At the DFT-r2SCAN level, an In atom (with a share of the trapped electrons; neighbours O at 2.07, 2.16, 2.19 and 2.23 Å; nearest metal In at 2.94 Å; 2.0 Å from the defect) at an O vacancy (charge 0; the missing O was bonded to 3 In; nearest metals In at 1.6 Å, In at 2.0 Å, In at 2.2 Å, Ga at 3.0 Å and Zn at 3.2 Å) in non-crystalline In–Ga–Zn oxide with [In]:[Ga]:[Zn] = 4:2:3 (remark: a learned potential made the glass) shows an excess s-electron population in the atomic sphere over that of the same atom in the absence of the defect of 0.05.